r²SCAN gives tetragonal Ti₅NbSn₂ (P4̄m2, tetragonal) a states at the Fermi level of 0.92 per eV per atom.
r²SCAN predicts that cubic Lu₂OsAg (Fm3̄m, cubic) has a colour CIELAB (L*) of 74, a colour CIELAB (a*) of 5, a colour CIELAB (b*) of 2 and a colour CIELAB (C*) of 5.
r²SCAN predicts that Ca2MgCu4 (I4/mcm) has a reflectance (450 nm) of 54 %, a reflectance (550 nm) of 62 %, a reflectance (633 nm) of 64 % and a reflectance (650 nm) of 65 %.
HSE predicts that monoclinic BaMnSe₂ (P2₁/c, monoclinic) has a theoretical least direct gap of 3.03 eV.
r²SCAN predicts that Sc2P3N7 (P-421m) has a hole mass (in the ab plane) of 2.2 m_e and a hole mass (along c) of 1.3 m_e.
r²SCAN gives monoclinic K₂ScPuO₄ (P2/m, monoclinic) an electron mass (along b) of 3.3 m_e, an electron mass (at 5° from the normal to the bc plane) of 4.5 m_e and an electron mass (at 5° from c) of 9.1 m_e.
r²SCAN gives rhombohedral CsEu(SeO₄)₂ (R3̄, rhombohedral) an effective density of valence states at 300 K of 1.3e+21 per cm³, a distance to the next valence band of its spin of 0.00 eV and a distance to the valence top of the other spin of 0.23 eV.
r²SCAN gives monoclinic RbPO₃ (P2₁/c, monoclinic) a hole mass (at 22° from [101]) of 8.5 m_e and a hole mass (along b) of 9.5 m_e.